Computed values

Task: estimate the r2SCAN on HSE06 geometries result for a Ge_{Hf} center in zircon-type hafnium orthosilicate (charge +1, spin 1/2, about C1 symmetry, nucleus: O with 1 Si at 1.57 Å and 1 Hf at 2.08 Å, 2.56 Å from the atom with the most spin) (remark: in a test radical the isotropic part was over 25% off the all-electron value).
Answer: ¹⁷O isotropic hyperfine coupling constant -16.2 MHz and ¹⁷O dipolar hyperfine coupling T (A∥ = a_iso + 2T) -17.6 MHz

Task: estimate the r2SCAN on HSE06 geometries result for an Ir_{Ti} center in rutile titania (charge 0, spin 1/2, about C2h symmetry, nucleus: O with 3 Ti at 1.94 to 1.99 Å, 4.08 Å from the atom with the most spin, mean of 4 alike) (remark: in a test radical the isotropic part was over 25% off the all-electron value).
Answer: ¹⁷O isotropic hyperfine coupling constant -0.93 MHz and ¹⁷O dipolar hyperfine coupling T (A∥ = a_iso + 2T) -0.72 MHz

Task: estimate the r2SCAN on HSE06 geometries result for an Y_{Hf}-Cuᵢ pair in m-hafnium dioxide (charge -1, spin 1/2, about C1 symmetry, nucleus: O with 1 Cu at 1.97 Å and 3 Hf at 2.12 to 2.16 Å, 1.97 Å from the atom with the most spin) (remark: this charge is never the stable one; in a test radical the isotropic part was over 25% off the all-electron value).
Answer: ¹⁷O isotropic hyperfine coupling constant -35.3 MHz and ¹⁷O dipolar hyperfine coupling T (A∥ = a_iso + 2T) -12.5 MHz

Task: estimate the DFT-HSE06 result for a Ge_{Y}-Hᵢ pair in cubic yttrium(III) oxide (charge -1, spin 1/2, on the Y site with 6 O at a mean 2.28 Å, about C1 symmetry, nucleus: O with 3 Y at 2.19 to 2.21 Å, 3.01 Å from the atom with the most spin) (remark: this charge is never the stable one).
Answer: ¹⁷O isotropic hyperfine coupling constant -7.62 MHz, ¹⁷O dipolar hyperfine coupling T (A∥ = a_iso + 2T) -2.42 MHz, e²qQ/h for ¹⁷O -0.67 MHz, η 0.81, Voronoi spin population of the atom 0.016 electrons and PAW-sphere s spin population of the atom 0.001 electrons

Task: estimate the PBEsol on HSE06 geometries result for an Oᵢ-Oᵢ pair in hexagonal lanthanum(III) oxide (charge -1, spin 1/2, about C1 symmetry, nucleus: O with 4 La at 2.34 to 2.42 Å and 1 O at 2.49 Å, 2.49 Å from the atom with the most spin) (remark: this charge is never the stable one).
Answer: ¹⁷O isotropic hyperfine coupling constant -13.6 MHz, ¹⁷O dipolar hyperfine coupling T (A∥ = a_iso + 2T) -20.1 MHz, e²qQ/h for ¹⁷O -0.95 MHz and Voronoi spin population of the atom 0.126 electrons

Task: estimate the PBEsol on HSE06 geometries result for a Ca_{Zr}-V_{O} pair in baddeleyite (zirconium oxide) (charge +1, spin 1/2, on the O site with 3 Zr at a mean 2.09 Å, about C1 symmetry, nucleus: O with 3 Zr at 2.05 to 2.22 Å, 2.53 Å from the atom with the most spin) (remark: this charge is never the stable one).
Answer: ¹⁷O isotropic hyperfine coupling constant -12.3 MHz, ¹⁷O dipolar hyperfine coupling T (A∥ = a_iso + 2T) -21.4 MHz, e²qQ/h for ¹⁷O -2.28 MHz and Voronoi spin population of the atom 0.138 electrons

Q: What does r2SCAN on HSE06 geometries give for N on O's site next to Zr on Al's site in α-Al2O3 (space group R-3c) (charge -1, spin 1/2, about C1 symmetry, nucleus: O with 3 Al at 1.80 to 1.95 Å and 1 Zr at 2.09 Å, 2.09 Å from the atom with the most spin) (remark: in a test radical the isotropic part was over 25% off the all-electron value)?
A: The ¹⁷O isotropic hyperfine coupling constant is -6.04 MHz and the ¹⁷O dipolar hyperfine coupling T (A∥ = a_iso + 2T) is -6.54 MHz.

Q: What does r2SCAN on HSE06 geometries give for a Hf_{Si}-S_{O} pair in α-quartz silicon dioxide (charge +3, spin 1/2, about C1 symmetry, nucleus: O with 2 Si at 1.59 to 1.64 Å, 3.89 Å from the atom with the most spin) (remark: in a test radical the isotropic part was over 25% off the all-electron value)?
A: The ¹⁷O isotropic hyperfine coupling constant is -3.93 MHz and the ¹⁷O dipolar hyperfine coupling T (A∥ = a_iso + 2T) is -0.86 MHz.

Q: What does DFT-HSE06 give for a N_{O}-Na_{Zn} pair in B4 zinc(II) oxide (charge +2, spin 1, about C1 symmetry, nucleus: O with 4 Zn at 1.93 to 1.98 Å, 2.99 Å from the atom with the most spin)?
A: The ¹⁷O isotropic hyperfine coupling constant is -3.05 MHz, the ¹⁷O dipolar hyperfine coupling T (A∥ = a_iso + 2T) is -1.40 MHz, the e²qQ/h for ¹⁷O is -0.62 MHz, the η is 0.27, the Voronoi spin population of the atom is 0.014 electrons and the PAW-sphere s spin population of the atom is 0.001 electrons.

Q: What does PBEsol on HSE06 geometries give for a Hf_{Ga}-Li_{Ga} pair in monoclinic gallia (charge +1, spin 1, on the Ga site with 4 O at a mean 1.84 Å and the Ga site with 6 O at a mean 2.00 Å, about C1 symmetry, nucleus: O with 3 Ga at 1.86 to 2.00 Å, 4.95 Å from the atom with the most spin)?
A: The ¹⁷O isotropic hyperfine coupling constant is -11.4 MHz, the ¹⁷O dipolar hyperfine coupling T (A∥ = a_iso + 2T) is -14.7 MHz, the e²qQ/h for ¹⁷O is 2.74 MHz and the Voronoi spin population of the atom is 0.181 electrons.

Task: estimate the DD-PBE0 on HSE06 geometries result for a B_{Mg}-B_{Mg} pair in rock-salt magnesia (charge +1, spin 1/2, about C2 symmetry, nucleus: O with 6 Mg at 2.01 to 2.13 Å, 4.05 Å from the atom with the most spin, mean of 2 alike) (remark: this charge is never the stable one).
Answer: ¹⁷O isotropic hyperfine coupling constant -1.12 MHz, ¹⁷O dipolar hyperfine coupling T (A∥ = a_iso + 2T) -0.32 MHz, e²qQ/h for ¹⁷O -0.27 MHz and Voronoi spin population of the atom 0.002 electrons

Task: estimate the DFT-HSE06 result for Y on Hf's site in HfZrO4 (space group Pc) (polar orthorhombic phase, Hf and Zr in alternate (001) planes, charge +1, spin 1, about C1 symmetry, nucleus: O with 2 Zr at 2.06 to 2.36 Å, 1 Hf at 2.17 Å and 1 O at 2.29 Å, 2.8 Å from the atom with the most spin) (remark: a lower, rearranged state exists; the defect's images may have set the spin's place).
Answer: ¹⁷O isotropic hyperfine coupling constant -24.2 MHz, ¹⁷O dipolar hyperfine coupling T (A∥ = a_iso + 2T) -32.5 MHz, e²qQ/h for ¹⁷O -6.83 MHz, η 0.32, Voronoi spin population of the atom 0.403 electrons and PAW-sphere s spin population of the atom 0.009 electrons

Task: estimate the DFT-HSE06 result for a vacancy of Ge next to a vacancy of O in α-quartz GeO2 (space group P3121) (charge +1, spin 1/2, about C1 symmetry, nucleus: O with 2 Ge at 1.74 to 1.75 Å, 2.87 Å from the atom with the most spin).
Answer: ¹⁷O isotropic hyperfine coupling constant -11.1 MHz, ¹⁷O dipolar hyperfine coupling T (A∥ = a_iso + 2T) -2.66 MHz, e²qQ/h for ¹⁷O -7.57 MHz, η 0.60, Voronoi spin population of the atom 0.015 electrons and PAW-sphere s spin population of the atom 0.001 electrons